DFT results

r2SCAN ΔSCF on r2SCAN+rVV10 geometries run on hydroxylated m-HfO2(-111) with terminal and bridging OH coverages of 2.3 and 2.3 nm⁻², Si atom (in C4H12NSi; bonded to N and 2 C, and to O of the surface) of the adsorbed product of the step O-H* + SiMe2(NMe2)2 → O-SiMe2(NMe2)* + HNMe2, adsorbed at an areal density of 0.76/nm² (remark: its lab check passed, but had no case like this; the product may have lower forms) finished: Si 2p3/2 core-level binding energy (CLBE, from the surface's pre-adsorption vacuum level, aligned to one measured peak) = 106.02 eV
RPBE//r2SCAN+rVV10 run on H-terminated Si0.5Ge0.5(100)-(2×1) (one H per dimer atom) after adsorption of 19.6 O atoms/nm², removal of one surface atom as GeO(g), surface unit cell of 1.23 nm² (remark: not checked against measurements; a rebuilt layer, which a real surface needn't reach; an upper bound; one random arrangement of the alloy) finished: E_removal (easiest site found, any ligands from the surface) = 1.39 eV
r2SCAN run on InGaZnO4 in a low-density amorphous state at 5.53 g/cm³, O atom (bonded to 2 In and 2 Zn; 3.21 Å from the defect) at an O vacancy (charge 0; the missing O was bonded to 1 In, 1 Ga and 1 Zn; nearest metals Ga at 1.6 Å, In at 1.8 Å, Zn at 1.9 Å, Zn at 3.1 Å and Zn at 3.1 Å) (remark: not checked against measurements; a learned potential made the glass; includes a lasting rearrangement of the glass; with the core hole its sign may differ) finished: initial-state O 1s binding energy relative to the average for oxygen in the defect-free film = -0.05 eV, initial-state chemical shift of the O 1s XPS binding energy from the same atom's defect-free value = -0.24 eV
r2SCAN+rVV10 run on P4mm KNbO3(001) ferroelectric capacitor with SrO-terminated SrVO3(001) top and bottom electrodes in short circuit, ferroelectric thickness 17 cation layers, NbO2 terminal planes, cubic perovskite SrVO3 contacts strained to match the film, ideally abrupt interfaces, one domain (remark: not checked against measurements; carriers spilled into the film in r2SCAN+rVV10, so barriers and fields reflect a pinned band edge, not the interface) finished: out-of-plane zero-field polarization of the structure at the film center = 25.9 μC cm⁻²
HSE06 run on CaAu2Ge2 in I4/mmm, r2SCAN structure finished: ballistic conductance per unit area across the (001) plane = 0.625 ×10¹⁵ S/m², ballistic conductance per unit area across the (100) plane = 0.471 ×10¹⁵ S/m², ballistic conductance per unit area across the (110) plane = 0.458 ×10¹⁵ S/m², ballistic conductance per unit area across the (101) plane = 0.495 ×10¹⁵ S/m², ballistic conductance per unit area across the (111) plane = 0.474 ×10¹⁵ S/m²
r2SCAN+rVV10 run on amorphous SiO2 with 1.4 free OH per nm², etch step (*O)3SiF + HF(g) + H2O(g) → (*O)2SiF2 + *OH + H2O(g) (HF breaking the Si-O back bond, with H2O as the proton's relay), at the Si that starts bonded to F at 1.58, O at 1.62, O at 1.64 and O at 1.66 Å, whose 1.66 Å bond breaks, 1.45 nm² cell (remark: this method missed its lab check on barriers; one patch of a glass that a learned potential made; one site of one small amorphous model; the surface is metastable, as it has a lower form) finished: TS energy relative to isolated reactants = -0.83 eV, backward activation energy Ea,b (adsorbed products as reference) = 1.67 eV
r2SCAN run on interstitial O in a stack of orthorhombic Hf0.5Zr0.5O2 between TiN(111) electrodes, 1.2 Å from the outermost atomic plane of the electrode at interface 2, 6.3×10¹³ cm⁻² (remark: one site in one model; not checked against measurements) finished: formation energy at the metal gate Fermi level, chemical potential from O2 molecules = -5.83 eV
HSE06 run on alpha-Al2O3 in R-3c, Sb atom occupying an Al lattice site (Sb_Al) finished: highest thermodynamically stable charge state = 2 e, lower end of the stable charge-state range = -4 e
harmonic transition-state theory on rev-vdW-DF2 run on Me-amd* + H2O* → HMe-amd* + OH* on the Ru(10-11) surface, HMe-amd: N,N'-dimethylacetamidine, Me-amd: N,N'-dimethylacetamidinate (remark: this method missed its lab check on barriers) finished: log10 of the forward rate constant in s⁻¹ at 200 °C, per site at unit coverages = 6.6, log10 of the forward rate constant in s⁻¹ at 300 °C, per site at unit coverages = 7.3, log10 of the forward rate constant in s⁻¹ at 400 °C, per site at unit coverages = 7.9, log₁₀(k_−1/s⁻¹), reverse step, per site with θ = 1 for each reacting adsorbate, T = 300 °C = 6.2
ωB97M-V/SMD//B3LYP-D4 run on the aqueous cleavage of the Si-Si bond of SiH(SiH3)(OH)-SiH3 (a cluster model of silicon) by OH⁻, 3 further explicit waters, etchant at 1 mol/L, associative path (remark: this method missed its lab check) finished: Eel(product complex) − Eel(separated reactants) = -164.3 kJ/mol
PBEsol run on diamond cubic Si in Fd-3m, Zn interstitial migration, path: the lowest for long-range travel, charge +2 (remark: the same calculation in r2SCAN missed its lab check) finished: volume of migration, defined as +∂Em/∂p = 3.5 Å³, ∂Em/∂ε_biax in the (001) plane, tensile strain positive = -25 meV/%, minimum strain derivative of the migration barrier over orientations, uniaxial stress along [110] (tensile strain positive) = -19 meV/%, (∂Em/∂ε)_max over orientations, uniaxial stress along [110], tension positive = -5 meV/%
optB88-vdW//rev-vdW-DF2 run on the reaction SiClF* → SiF* + Cl* on Ni/Si-terminated NiSi(111) (remark: the same calculation in rev-vdW-DF2 missed its lab check; no saddle, as the path falls straight to the products) finished: proposed-path barrier height above the adsorbed initial state = 0.30 eV
r2SCAN+rVV10 run on Ca-doped wurtzite ZnO with Ca on 25% of cation sites, (0001)-oriented film at +1% biaxial strain, single Zn36Ca12O48 special quasirandom structure, monodomain (remark: not checked against measurements) finished: elastic modulus C11 = 172 GPa, elastic modulus C12 = 115 GPa, elastic modulus C13 = 99 GPa, elastic modulus C33 = 132 GPa, elastic modulus C44 = 38 GPa
LAK on r2SCAN geometries run on amorphous In-Ga-O with In:Ga = 1:2, In atom (neighbours O at 2.06, 2.10, 2.11, 2.17 and 2.30 Å; nearest metal Ga at 2.92 Å; 4.73 Å from the defect) at an O vacancy (charge +1; the missing O was bonded to 2 In and 1 Ga; nearest metals Ga at 1.9 Å, In at 2.1 Å, In at 2.4 Å, Ga at 3.0 Å and Ga at 3.4 Å) (remark: a learned potential made the glass; this form is never the stable one in HSE06) finished: Ns↑ − Ns↓ in the atom's PAW sphere = 0.004 electrons, p spin population ρp inside the atom's PAW sphere = 0.003 electrons, d-orbital spin population in the atom's PAW sphere = 0.001 electrons
ωB97M-V//ωB97X-D3(BJ) run on gas-phase dissociation GaHEt2⁺ → GaEt2⁺ + H (remark: not checked against measurements) finished: dissociation energy (T = 0 K) = 0.85 eV
r2SCAN-D4//ωB97X-D3(BJ) run on gas-phase dissociative ionization e⁻ + BMe(OH)2 → BMe(OH) + OH⁺ + 2 e⁻ (remark: not checked against measurements) finished: thermodynamic threshold (T = 0 K) = 19.05 eV
ωB97X-D3(BJ) run on gaseous Co(allyl)(CO), name: (allyl)(carbonyl)cobalt finished: ZPE = 2.115 eV
harmonic transition-state theory on r2SCAN+rVV10//rev-vdW-DF2 run on CH3CHOH* → CH3CHO* + H* on Ir(111) (remark: the same calculation in rev-vdW-DF2 missed its lab check on barriers) finished: log10 of the forward rate coefficient in s⁻¹ at 200 °C = 6.4, log10 of the forward rate coefficient in s⁻¹ at 300 °C = 7.5, log10 of the forward rate coefficient in s⁻¹ at 400 °C = 8.3, log₁₀(k_−1/s⁻¹), reverse step, per site with θ = 1 for each reacting adsorbate, T = 300 °C = 6.1
ωB97M-V/SMD//B3LYP-D4 run on first intermediate in the aqueous oxidation of the Ge-Si bond of Ge(SiH3)(OH)2-SiH3 (a cluster model of SiGe) by H2O2 with NH3, 3 further explicit waters, etchant at 1 mol/L, its parts already together, multistep oxidation; at this point: with the bond whole finished: bond order (Wiberg) of the Ge–Si linkage to the departing fragment = 0.47, partial charge on the central Ge from IAO population analysis = 0.55 e, charge of the departing Si atom in the intrinsic atomic orbital basis = 0.81 e
r2SCAN ΔSCF on HSE06 geometries run on SiO2/4H-SiC(11-20), O atom (bonded to 2 Si at 1.62 to 1.63 Å with an angle of 139°; 3.2 Å from the defect's centre; 3.5 Å into the amorphous SiO2 from the interface) at interstitial C (charge -1; spin moment 1 μB; 4.5 Å into the amorphous SiO2 from the interface) in a stack (remark: atoms' shifts narrowly missed their lab check; one small model of the interface; the mean of any spin-split line) finished: O 1s chemical shift relative to the same atom in the absence of the defect = -0.32 eV
r2SCAN run on a regular In-O bond near the interface of amorphous SiO2 on amorphous InGaZnO4 (model 2), 0.4 Å into the amorphous SiO2 from interface 1, total charge 0, reaction: among the atoms of In-O + HCl, a step that breaks In-O, In-O and In-O and forms In-O, In-O, In-Cl and Zn-O (remark: one path at one site in one model; an end point may not be fully relaxed; may include a change elsewhere in the stack; not checked against measurements) finished: EIS − E(site⁰) − E(HCl, gas) = 0.79 eV, final-state energy relative to the isolated neutral site and gas-phase HCl = 0.82 eV
LAK on r2SCAN geometries run on amorphous phase of In-Ga-Zn-O with 4:2:3 cation stoichiometry, O atom (bonded to 2 In and 1 Ga; 2.85 Å from the defect) at an O vacancy (charge 0; the missing O was bonded to 3 In and 1 Zn; nearest metals In at 1.8 Å, Zn at 1.8 Å, In at 2.5 Å, In at 3.1 Å and Zn at 3.6 Å) (remark: such values missed their lab check; a learned potential made the glass) finished: ¹⁷O quadrupolar coupling constant C_Q = 3.91 MHz
ωB97M-V//ωB97X-D3(BJ) run on gas-phase dissociation SnMe⁻ → Sn + CH3⁻ (remark: not checked against measurements; an atom's spin-orbit lowering may be too small) finished: dissociation energy (T = 0 K) = 3.03 eV
CCSD(T)-corrected RPA+rSE//r2SCAN+rVV10 run on SiH4 on 4H-SiC(0001) terminated by one OH group per surface Si atom, adsorbed without dissociation, 1.02/nm² (remark: not checked against measurements; an idealized termination) finished: Ead (negative values indicate attraction to the surface) = -0.18 eV
rev-vdW-DF2 run on bare monoclinic ZrO2(-111), ordered monolayer of the carboxylic acid C13H26O2 (R-COOH → RCOO* + H*, R = dodecyl, H* on a surface anion), 2.25 molecules per nm², 1 per cell (remark: not checked against measurements) finished: monolayer formation energy per molecule from the uncoated substrate and the vapor (negative values favorable) = -3.21 eV, area-normalized reaction energy with respect to the uncoated substrate and the vapor (negative values favorable) = -7.2 eV/nm²
r2SCAN run on B-Nb2O5, Ta in an interstitial position (Ta_i) (remark: the guest may have taken a host atom's site) finished: Bader charge of the Ta atom in charge state +5 = 3.10 e, Bader charge of the Ta atom in charge state +3 = 3.06 e, Bader charge of the Ta atom in charge state +1 = 3.05 e
HISS run on oxygen vacancy in amorphous In–Ga–Zn–O (In:Ga:Zn = 1:2:1), N = 171 atoms, sample 3, EF − E_CBM = 0, with respect to ½O2 (remark: a learned potential made the glass; not checked against measurements; the highest saddle's energy is only estimated; corrected for the glass's own relaxation) finished: formation plus migration energy for long-range diffusion, from the lowest-energy site, charge state +2 = 5.29 eV
DLPNO-CCSD(T)/CBS//B3LYP-D4 plus ωB97M-V/SMD solvation run on H2O + Hf(OH)3(OHf(OH)3) → 2 Hf(OH)4 (aqueous), undissociated solutes at 1 mol L⁻¹ in pure water, no explicit solvent molecules (remark: checked against only a few measurements) finished: change in Gibbs energy on reaction at 25 °C = 12.6 kJ/mol
HSE06-D3(BJ)//r2SCAN+rVV10 run on (0001) surface of β-Si3N4 terminated by OH (6.0 nm⁻²) and NH (6.0 nm⁻²), etch step (*N)2(*NH)Si(OH) + HCl(g) → (*N)2(*NH)SiCl + H2O(g) (HCl replacing OH), 1.50 nm² supercell (remark: r2SCAN+rVV10 missed its lab check on barriers; a lower path may exist; the surface is metastable, as it has a lower form) finished: energy barrier from the adsorbed reactants to the transition state = 1.88 eV, TS energy relative to isolated reactants = 1.52 eV, backward activation energy Ea,b (adsorbed products as reference) = 1.72 eV
r2SCAN+rVV10 on rescaled rev-vdW-DF2 geometries run on substitutional Ti at a site 1.9 Å below the Pd(100) surface (remark: the same calculation in rev-vdW-DF2 missed its lab check on pure metals) finished: substitutional energy of Ti at the Pd site (μ_Ti and μ_Pd from the pure solids) = -3.68 eV, E_segr from a like site at 3.9 Å depth to this site (negative if exothermic) = -0.18 eV
RPBE//rev-vdW-DF2 run on reaction Mo((CH3)3CN)2(N(CH3)2)2* → Mo((CH3)3CN)2(N(CH3)2)* + N(CH3)2* on Mo(110) precovered with 9.1 H per nm², 1.75 nm² surface supercell (remark: the reactant is unbound in this method, so this means little) finished: activation energy (Ea) relative to the adsorbed reactant state = 0.63 eV
harmonic transition-state theory on rev-vdW-DF2 run on the reaction CH3CH2CH3* → CH3CH2CH2* + H* on Cu(111) (remark: this method missed its lab check on barriers) finished: log10 of the forward rate coefficient in s⁻¹ at 200 °C = -2.5, log10 of the forward rate coefficient in s⁻¹ at 300 °C = 0.0, log10 of the forward rate coefficient in s⁻¹ at 400 °C = 1.8, log₁₀(k_−1/s⁻¹), reverse step, per site with θ = 1 for each reacting adsorbate, T = 300 °C = 8.1, log10 of the reaction probability per gas-surface collision at 300 °C = -12.5